{"compound": "Co7Pb", "space_group": "I4/mmm", "method": "MACE-MPA-0 (machine-learned potential)", "cell volume per atom [Å^3/atom]": 12.5}
{"compound": "monoclinic Ga2 S3 Te2", "space_group": "C2/m", "method": "HSE06+D3", "cell volume per atom [Å^3/atom]": 26.5}
{"compound": "TiSi3O8", "space_group": "P2/m", "system": "+1.5% biaxial strain in the (001) plane, other dimensions held", "method": "PBEsol", "electron band mass [mₑ]": 1.07}
{"compound": "orthorhombic Fe1 Mn1 Ni1 Pt6", "space_group": "Fmm2", "method": "PBEsol", "formation energy per atom [eV per atom]": -0.21}
{"compound": "trigonal Nb1 S6 Sn2", "space_group": "P-31m", "method": "rev-vdW-DF2", "formation energy per atom [eV per atom]": -0.67}
{"compound": "rhombohedral N3 Nb2 Ta1", "space_group": "R32", "method": "SCAN", "cell volume per atom [Å^3/atom]": 10.9}
{"compound": "Mn2N", "space_group": "Pbcn", "system": "spins alternating (100) planes", "method": "PBEsol", "density of states N(E) averaged over approximately E_F ± 0.4 eV [states/eV per atom]": 1.305, "largest on-site spin moment [μB]": 0.000, "measured": "Mn2N (orthorhombic, Pbcn): ordered moment 1.6 μB (for Mn, 120 K)"}
{"compound": "C16H10ZnN4O2", "space_group": "P-1", "system": "at 1 GPa", "method": "PET-OMAD-S+D3(BJ) (machine-learned potential)", "remark": "without LO-TO splitting", "maximum zone-center phonon frequency (no LO-TO splitting) [cm^-1]": 3116}
{"compound": "orthorhombic O2 Sc1 Tl1", "space_group": "Ima2", "method": "MACE-MPA-0 (machine-learned potential)", "lowest zone-centre optic mode frequency (negative when imaginary) [cm^-1]": 25.50}
{"compound": "InPd6Te", "space_group": "P4/mmm", "method": "MVS", "density of states N(E) averaged over approximately E_F ± 0.2 eV [states/eV per atom]": 0.433}
{"compound": "orthorhombic Be1 P4 Si2 Zn1", "space_group": "Ama2", "method": "PET-MAD-S 1.6 (machine-learned potential)", "S-wave velocity of the polycrystalline material [km s⁻¹]": 4.411, "elastic Debye temperature θ_D [K]": 555.6}
{"compound": "tetragonal B2 Fe5 Si1", "space_group": "I4/mcm", "system": "+0.8% uniaxial strain along [100]", "method": "PBEsol", "density of states N(E) averaged over approximately E_F ± 0.4 eV [states/eV per atom]": 0.924, "spin polarization ratio near the Fermi energy [%]": -40.99, "largest on-site spin moment [μB]": 1.863, "E(ε) − E(0) [meV/atom]": 0.501, "σ (uniaxial, tension positive) [GPa]": 1.946}
{"compound": "tetragonal Au1 Pt1 Sr2 Zn12", "space_group": "I4/mmm", "method": "r²SCAN", "single-crystal elastic constant C33 [GPa]": 86.29, "single-crystal elastic constant C44 [GPa]": 4.41, "polycrystalline Poisson's ratio ν (Hill average)": 0.424}
{"compound": "orthorhombic Al1 B2 Ga2 N5", "space_group": "Imm2", "method": "PBEsol", "remark": "doubtful", "hole effective mass (harmonic mean over directions) [mₑ]": 0.808}
{"compound": "tetragonal C1 Co1 Sc1", "space_group": "P4_2/mmc", "system": "spins alternating (110) planes", "method": "PBEsol", "remark": "doubtful", "magnetic moment per atom [μB per atom]": 0.00}
{"compound": "rhombohedral Be1 Hg1 S2", "space_group": "R3m", "method": "PBEsol", "formation energy per atom [eV per atom]": -0.49}
{"compound": "rhombohedral ordered Ta0.5Nb0.5Te2", "space_group": "R3m", "method": "HSE06+D3(BJ)", "density of states N(E) averaged over approximately E_F ± 0.2 eV [states/eV per atom]": 0.492}
{"compound": "rhombohedral Al6 Mo1 O12", "space_group": "R-3", "method": "mBJ", "calculated min. direct gap [eV]": 3.105}
{"compound": "cubic Mn3 Pt1", "space_group": "Pm-3n", "system": "spins parallel", "method": "LDA", "density of states N(E) averaged over approximately E_F ± 0.2 eV [states/eV per atom]": 1.462, "spin polarization ratio near the Fermi energy [%]": 15.50, "largest on-site spin moment [μB]": 0.369, "measured": "Mn3 Pt1 (Cu3Au type, Pm-3m): ordered moment 3 μB (for Mn, 77 K, atomically ordered)"}
{"compound": "tetragonal Cu1 In2 V1", "space_group": "P4/mmm", "method": "LDA (VWN)", "density of states N(E) averaged over approximately E_F ± 0.2 eV [states/eV per atom]": 0.611, "Fermi velocity averaged over the Fermi surface [10⁵ m/s]": 2.782}
{"compound": "cubic strontium hexafluorogermanate", "space_group": "Fm-3m", "method": "PBEsol+D3(BJ)-ATM", "VRH shear modulus G [GPa]": 20.93, "isotropic Young's modulus in the Voigt–Reuss–Hill (VRH) scheme [GPa]": 55.85, "single-crystal elastic constant C11 [GPa]": 148.4, "single-crystal elastic constant C12 [GPa]": 10.11, "single-crystal elastic constant C44 [GPa]": 6.55}
{"compound": "orthorhombic Mo1 O8 V2", "space_group": "Cmm2", "system": "+1.5% uniaxial strain along [100]", "method": "r²SCAN", "remark": "doubtful", "calculated min. direct gap [eV]": 1.540}
{"compound": "rorisite (CaFCl)", "space_group": "P4/nmm", "method": "HSE06", "calculated min. direct gap [eV]": 7.306}
{"compound": "orthorhombic P1 Sn1 Te2 Y4", "space_group": "Cmmm", "system": "P2/m order with 62% unlike pairs", "method": "MACE-MPA-0 (machine-learned potential)", "cell volume per atom [Å^3/atom]": 27.7}